DFT results

At the PBEsol+DMFT level, CrIr$_8$Mo (space group P4/m) shows a largest lasting moment of a d shell in the paramagnet of 1.393 μB, a largest instantaneous moment of a d shell of 2.441 μB and a mass enhancement of the quasiparticles of 1.455. According to AM05+U, Hg$_5$MgS$_2$Te$_4$ (space group P3m1) has a calculated band gap of 0.00 eV. According to r²SCAN, Ba$_3$Cl$_3$P (space group Pm$\bar{3}$m) (using the Sr$_3$PCl$_3$ cell parameters) has a mean distance to the nearest neighbour of 3.014 Å and a mean distance from the Ba site to its 6 nearest neighbours of 3.014 Å. At the MACE-MPA-0 (machine-learned potential) level, FeI$_4$Na (space group I$\bar{4}$) (remark: not the ground state; doubtful: it relaxed to a cell whose proportions differ from the given one's by over 8%) shows a lowest optical phonon at the zone centre (negative if imaginary) of 23.19 cm⁻¹. According to GGA-PBEsol, Li$_3$PSe$_3$Te (space group Cm) ((100) in-plane biaxial strain of +1.5%) has a calculated band gap of 1.36 eV. According to PET-MAD-S 1.6+D3(BJ) (machine-learned potential), As$_2$In$_5$NP$_2$ (space group R3m) (pressure: 2 GPa) has a volume of 23.5 Å³ per atom. According to GGA-PBEsol, Fr3OI (space group P63/mmc) has a formation energy of -1.30 eV per atom. At the GGA-PBEsol level, Pd2CuZn6 (space group P-62m) shows a lowest optical phonon at the zone centre (negative if imaginary) of 35.78 cm⁻¹, a resistivity from phonons at 300 K (in the basal plane) of 6.232 μΩ cm, a resistivity from phonons at 300 K (along c) of 12.86 μΩ cm, an electron-phonon coupling constant λ of 0.309 and an electrons' mean free path at 300 K of 14.56 nm. According to GW (G0W0@r2SCAN), CsBrCl2 (space group R-3m) has a calculated band gap of 5.30 eV. According to r²SCAN, AgNaSe (space group P6$_3$/mmc) has a calculated smallest direct gap of 0.233 eV. At the GGA-PBEsol level, Ir$_2$Y$_3$Zn (space group P4/mmm) (remark: doubtful: the k-mesh, or the interpolation on it, may be too coarse) shows a resistivity from phonons at 300 K (in the basal plane) of 13.67 μΩ cm and a resistivity from phonons at 300 K (along c) of 32.53 μΩ cm. According to GGA-PBEsol, CHf$_2$NZr$_2$ (space group Cmmm) has a bulk modulus of 186 GPa.